DFT results

Formula & Space group & Case & Method & Remark & Result \\
\hline
monoclinic HfO2 & - & bromine hopping between interstitial positions, path: the lowest for long-range travel within one plane, charge +1 & r²SCAN & a rival form or path lies close; it may have changed its form; not checked against measurements & diffusion barrier at +2% equibiaxial strain in the (001) plane 1.790 eV \\
wurtzite GaN & P63mc & Cl migration by the interstitial mechanism, path: the lowest for long-range travel, charge +1 & r²SCAN & a rival form or path lies close; it may have changed its form; not checked against measurements & diffusion barrier at +2% equibiaxial strain in the (001) plane 0.944 eV; diffusion barrier for the most favourable orientation under uniaxial [100] loading, strain +1% 0.992 eV \\